strontium zinc germanide (SrZn₂Ge₂) (I4/mmm), cell and coordinates from the r²SCAN meta-GGA; r²SCAN + Boltzmann transport with a constant mean free path (remark: this method missed its lab check; the bands' parts of the mean Hall coefficient nearly cancel, so unequal scattering could change even its sign); apparent carrier density from the size of the mean Hall coefficient at 295 K 1.57 ×10²² cm⁻³; Hall mobility at 295 K per nm of mean free path 1.32 cm²/(V s)